Calculated properties

r²SCAN+rVV10 gives wurtzite GaN with Lu on 33.3% of the cation sites ((0001) film at -2% biaxial strain, one quasi-random Ga32Lu16N48 cell) a volume per cation site of 25.19 Å³, a c/a ratio of 1.633, a mean internal parameter u of 0.3785 and a mean in-plane stress (positive if tensile) of -5.6 GPa.